Formula & Space group & Case & Method & Result & expt. \\
\hline
β-MoB & - & - & r2SCAN & density 8.60 g/cm3; E$_{hull}$ (compound itself excluded from the hull) 11 meV atom⁻¹; cohesion energy 6.41 eV atom⁻¹; DOS at the Fermi level 0.44 per eV per atom & density 8.4 g/cm³ (β) \\
Sr$_{2}$Al$_{2}$O$_{5}$ & Ima2 & - & r2SCAN+rVV10 & density 4.63 g/cm3; E$_{hull}$ (compound itself excluded from the hull) 32 meV atom⁻¹; cohesion energy 6.12 eV atom⁻¹ & - \\
BiRuTe & P2$_{1}$/c & - & r2SCAN & density 10.26 g/cm3; E$_{hull}$ (compound itself excluded from the hull) -20 meV atom⁻¹; cohesion energy 3.84 eV atom⁻¹ & - \\
Fe$_{6}$Ge$_{2}$B & P$\bar{6}$2m & - & r2SCAN & density 7.97 g/cm3; E$_{hull}$ (compound itself excluded from the hull) 22 meV atom⁻¹; cohesion energy 4.76 eV atom⁻¹; DOS at the Fermi level 0.50 per eV per atom & - \\
rocksalt LaS & - & - & r2SCAN & density 5.57 g/cm3; cohesion energy 5.87 eV atom⁻¹; DOS at the Fermi level 0.586 per eV per atom & density 5.61 g/cm³ (x-ray), cohesive energy 281 kcal/mol (298 K) \\
BaSe$_{2}$S & P2$_{1}$ & - & r2SCAN+rVV10 & density 5.07 g/cm3; E$_{hull}$ (compound itself excluded from the hull) 1 meV atom⁻¹; cohesion energy 3.96 eV atom⁻¹ & - \\
MgSb & P4/nmm & - & r2SCAN & density 4.74 g/cm3; E$_{hull}$ (compound itself excluded from the hull) 205 meV atom⁻¹; cohesion energy 2.35 eV atom⁻¹; DOS at the Fermi level 0.20 per eV per atom & - \\
Cu$_{5}$S$_{4}$ & I$\bar{4}$2m & - & r2SCAN & density 5.03 g/cm3; E$_{hull}$ (compound itself excluded from the hull) 5 meV atom⁻¹; cohesion energy 3.75 eV atom⁻¹; DOS at the Fermi level 0.65 per eV per atom & - \\
Pb$_{2}$Bi$_{2}$Se$_{5}$ & P$\bar{3}$m1 & - & rev-vdW-DF2 & density 7.77 g/cm3; E$_{hull}$ (compound itself excluded from the hull) 2 meV atom⁻¹ & - \\
chalcopyrite-type CuPN$_{2}$ & - & - & r2SCAN+rVV10 & density 5.35 g/cm3; E$_{hull}$ (compound itself excluded from the hull) -14 meV atom⁻¹; cohesion energy 4.64 eV atom⁻¹ & - \\
Bi$_{3}$InS$_{6}$ & P2$_{1}$/m & spin-restricted & r2SCAN+rVV10 & density 6.12 g/cm3; cohesion energy 3.37 eV atom⁻¹ & - \\
LiCuO & I4/mmm & - & r2SCAN & density 4.26 g/cm3; cohesion energy 4.07 eV atom⁻¹ & - \\
InSn$_{2}$S$_{4}$ & C2/m & - & r2SCAN+rVV10 & density 4.68 g/cm3; E$_{hull}$ (compound itself excluded from the hull) 94 meV atom⁻¹; cohesion energy 3.64 eV atom⁻¹; DOS at the Fermi level 0.28 per eV per atom & - \\
K2SrCdP2 & Pmc21 & - & r2SCAN & density 3.48 g/cm3; E$_{hull}$ (compound itself excluded from the hull) 3 meV atom⁻¹; cohesion energy 2.62 eV atom⁻¹ & - \\
SrPd$_{5}$Ge$_{2}$ & Immm & - & r2SCAN & density 8.87 g/cm3; E$_{hull}$ (compound itself excluded from the hull) 4 meV atom⁻¹; cohesion energy 4.38 eV atom⁻¹; DOS at the Fermi level 0.41 per eV per atom & - \\
zincblende ZnSe & - & - & r2SCAN & density 5.27 g/cm3; E$_{hull}$ (compound itself excluded from the hull) -527 meV atom⁻¹; cohesion energy 2.85 eV atom⁻¹ & density 5.2 g/cm³, cohesive energy 2.58 eV per atom (printed per chemical bond, four bonds per atom pair) \\
LaIrSi & P213 & - & r2SCAN & density 9.06 g/cm3; E$_{hull}$ (compound itself excluded from the hull) -68 meV atom⁻¹; cohesion energy 6.33 eV atom⁻¹; DOS at the Fermi level 0.30 per eV per atom & - \\
ScV$_{2}$O$_{6}$ & Cm & - & r2SCAN+U & density 3.99 g/cm3; E$_{hull}$ (compound itself excluded from the hull) 54 meV atom⁻¹ & - \\
defect chalcopyrite HgAl$_{2}$S$_{4}$ & - & - & r2SCAN & density 4.00 g/cm3; E$_{hull}$ (compound itself excluded from the hull) -32 meV atom⁻¹; cohesion energy 3.76 eV atom⁻¹ & density 4.11 g/cm³ (tetragonal, chalcopyrite type, X-ray density) \\
MnAl$_{2}$O$_{4}$ spinel & - & - & r2SCAN & density 4.17 g/cm3; E$_{hull}$ (compound itself excluded from the hull) -24 meV atom⁻¹; cohesion energy 6.04 eV atom⁻¹ & density 4.04 g/cm³ (spinel, X-ray density) \\
Y5CuS4 & C2/m & - & HSE06 & density 4.93 g/cm3; E$_{hull}$ (compound itself excluded from the hull) 18 meV atom⁻¹ & - \\
cubic BaSnO$_{3}$ & Pm$\bar{3}$m & - & r2SCAN+rVV10 & density 7.23 g/cm3; E$_{hull}$ (compound itself excluded from the hull) -41 meV atom⁻¹; cohesion energy 5.41 eV atom⁻¹ & density 7.24 g/cm³ \\
Lu$_{2}$TeO$_{6}$ & P4$_{2}$/mnm & - & r2SCAN & density 8.12 g/cm3; E$_{hull}$ (compound itself excluded from the hull) 46 meV atom⁻¹; cohesion energy 5.81 eV atom⁻¹ & - \\
Nb$_{3}$Mo$_{3}$Al$_{2}$ & R32 & - & r2SCAN & density 7.94 g/cm3; E$_{hull}$ (compound itself excluded from the hull) 30 meV atom⁻¹; cohesion energy 5.68 eV atom⁻¹; DOS at the Fermi level 0.94 per eV per atom & - \\